Calculated properties

At the HSE06 level, nitrogen on the oxygen site adjacent to carbon on the aluminum site in α-Al$_2$O$_3$ (R-3c) (charge -1, spin 1/2, about C1 symmetry, nucleus: Al with 5 O at 1.87 to 1.99 Å and 1 N at 2.01 Å, 2.87 Å from the atom with the most spin) (remark: this charge is never the stable one; the isotropic part lacks core polarization) shows a ²⁷Al principal hyperfine constant A$_{ii}$ (smallest in magnitude) of 35.6 MHz, an intermediate-magnitude principal value of the ²⁷Al hyperfine tensor of 36.1 MHz and a largest-magnitude principal component of A(²⁷Al) of 45.0 MHz.
At the HSE06 level, C on N's site next to a vacancy of N in wurtzite AlN (P63mc) (charge +1, spin 1/2, about Cs symmetry, nucleus: Al with 4 N at 1.87 to 1.91 Å, 2.98 Å from the atom with the most spin, mean of 2 alike) (remark: rough, as it's sensitive to the k-mesh; the isotropic part lacks core polarization) shows a ²⁷Al principal hyperfine constant A$_{ii}$ (smallest in magnitude) of 8.03 MHz, an intermediate-magnitude principal value of the ²⁷Al hyperfine tensor of 8.12 MHz and a largest-magnitude principal component of A(²⁷Al) of 9.78 MHz.